Calculated properties

* chalcopyrite CuInS2 (space group I-42d), Na substituting for In, 1 in 10: DFT-r2SCAN (remark: doubtful: the moment doesn't fit the electron count, so bands are partly filled on this k-mesh) total magnetic moment per cell 1.057 μB, highest spin moment of any atom 0.067 μB
* Pt<sub>2</sub>S<sub>3</sub>Se (space group Pm), neutral sulfur vacancy (V<sub>S</sub>) (site 2 of 3), supercell of 24 atoms: rev-vdW-DF2 density of states within about 0.4 eV of the Fermi energy 0.269 states/eV per atom